low-density non-crystalline InGaZnO4 (mass density 5.24 g/cm³), O atom (bonded to 3 In; 2.66 Å from the defect) at interstitial H (charge +1; as a hydroxyl; nearest metals In at 2.6 Å, In at 2.7 Å, In at 2.7 Å, Zn at 2.7 Å and Zn at 3.6 Å) | LAK on r²SCAN geometries (remark: such values missed their lab check; a learned potential made the glass) | ¹⁷O QCC (C_Q): -4.44 MHz